crystal  symmetry  system  method  remark  formation energy [eV]
PtPd12In3  P4/mmm, #123  neutral Pd vacancy (V(Pd)) (site 5 of 5), pure-element reservoirs, 32-atom supercell  r2SCAN+D3(BJ)-ATM+SOC  doubtful: it includes the strain energy of another functional's geometry  1.23
Cd5HgSe4Te2  Cm  neutral Cd-on-Te antisite (next to 4 Cd), 36-atom cell, from the pure elements  PET-OMat-S (machine-learned potential)  -  2.48
ordered Ba0.5Sr0.5Mg2  F-43m, #216  neutral Ba vacancy (V(Ba)), pure-element reservoirs, 24-atom supercell  rMS-RPBEl  doubtful: it includes the strain energy of another functional's geometry  1.68
Sr2NiCuP2  P-6m2, #187  neutral P vacancy (V(P)) (next to 3 Cu), pure-element reservoirs, 24-atom supercell  BEEF-vdW  doubtful: it includes the strain energy of another functional's geometry  3.00
Ca3Ag2Al7  R-3m, #166  neutral Ca vacancy (V(Ca)) (16-fold site), pure-element reservoirs, 48-atom supercell  DFT (PBEsol)  -  2.52
Li4Ca3Si2N6  C2/m, #12  neutral N self-interstitial (N(i)), pure-element reservoirs, 30-atom supercell  GAM  doubtful: it includes the strain energy of another functional's geometry  2.54
ScHf3Ir12  P4/mmm, #123  neutral He interstitial (He(i)), pure-element reservoirs, 32-atom supercell  DFT (PBEsol)  -  4.20
NbMo2Se2Te4  P3m1, #156  neutral Mo vacancy (V(Mo)) (site 2 of 2), pure-element reservoirs, 36-atom supercell  hybrid DFT (HSE06)  doubtful: it includes the strain energy of another functional's geometry  3.49
K2NaAg3C6N6  P-31m, #162  neutral Ag vacancy (V(Ag)), pure-element reservoirs, 36-atom supercell  PBEsol+D3(BJ)  doubtful: it includes the strain energy of another functional's geometry  1.91
LaMnO3  Pnma, #62  neutral La vacancy (V(La)), pure-element reservoirs, 40-atom supercell  r2SCAN+rVV10  -  7.61
Sc10In3Sb3  P-62m  neutral In vacancy, 32-atom cell, from the pure elements  rMS-RPBEl  doubtful: it includes the strain energy of another functional's geometry  2.52
TaNb2P3  Cm, #8  neutral H interstitial (H(i)), pure-element reservoirs, 48-atom supercell  DFT (r2SCAN)  -  -0.15
Y3AgAl3Ge2  P31m, #157  neutral Y vacancy (V(Y)), pure-element reservoirs, 27-atom supercell  hybrid DFT (HSE06)  doubtful: it includes the strain energy of another functional's geometry  2.78
Ge2Si3  Cm  neutral Ge vacancy (site 4 of 4), 30-atom cell, Ge-rich  DFT (LDA)  doubtful: it includes the strain energy of another functional's geometry  3.19
In8PAs6Sb  Fmm2  neutral P-on-As antisite (site 1 of 2), 32-atom cell, from the pure elements  DFT (PBEsol)  -  0.03
HfZr4TiN6  Pm  neutral Zr vacancy (site 4 of 4), 24-atom cell, from the pure elements  PET-MAD-S 1.6 (machine-learned potential)  -  2.75
Pb3SnSeTe3  Pmm2, #25  neutral Te antisite on the Sn site (Te(Sn)), pure-element reservoirs, 32-atom supercell  DFT (r2SCAN)  doubtful  1.57
KSrBrI2  Cmcm  neutral Sr-on-I antisite, 30-atom cell, from the pure elements  DFT (r2SCAN)  -  5.36
AuSiAs  P1, #1  neutral Si vacancy (V(Si)), pure-element reservoirs, 36-atom supercell  r2SCAN+D3(BJ)-ATM  -  2.96
CdZn2STe2  I-4m2  neutral Zn interstitial, 30-atom cell, from the pure elements  DFT (PBEsol)  -  1.67
Mg2CrCo3S8  R-3m  neutral Cr-on-Co antisite, 28-atom cell, from the pure elements  DFT (r2SCAN)  not the ground state  -1.50
La3RhAg2In3  P31m  neutral La vacancy, 27-atom cell, from the pure elements  r2SCAN+SOC  doubtful: it includes the strain energy of another functional's geometry  2.78
GaAl3P2As2  R3m  neutral F interstitial, 32-atom cell, from the pure elements  SevenNet-l3i5+D3(BJ) (machine-learned potential)  -  -2.62
Cd2P2O7  P-1, #2  neutral O vacancy (V(O)) (site 1 of 7), pure-element reservoirs, 44-atom supercell  DFT (r2SCAN)  -  4.29
Cd3Hg3S5Te  Cm, #8  neutral Te antisite on the S site (Te(S)) (site 3 of 3), pure-element reservoirs, 36-atom supercell  DFT (PBEsol)  -  0.46
Pt2GeSi  Pmc21  neutral Si vacancy (site 1 of 2), 32-atom cell, from the pure elements  PET-MAD-S 1.6 (machine-learned potential)  -  1.28
Ga8P7As  Fmm2  neutral P vacancy (site 2 of 3), 32-atom cell, from the pure elements  DFT (PBEsol)  doubtful  3.35
LaAu7Zn5  C2, #5  neutral O interstitial (O(i)), pure-element reservoirs, 26-atom supercell  MACE-MPA-0 (machine-learned potential)  doubtful  -1.84
Y3NbO7  C222_1, #20  neutral Y vacancy (V(Y)) (7-fold site), pure-element reservoirs, 44-atom supercell  hybrid DFT (HSE06)  doubtful: it includes the strain energy of another functional's geometry  14.08
Hg3Zn3S2Se4  P3m1, #156  neutral S vacancy (V(S)) (next to 4 Hg), pure-element reservoirs, 48-atom supercell  mBEEF  doubtful: it includes the strain energy of another functional's geometry  0.98
VCl3  P-31m, #162  neutral Cl vacancy (Vac(Cl)), 24-atom supercell, V-rich conditions  PET-OMat-S+D3(BJ) (machine-learned potential)  -  0.57
Fe7Ni  I4/mmm, #139  neutral Ni vacancy (V(Ni)), 32-atom supercell, Fe-rich conditions  r2SCAN+rVV10  -  2.22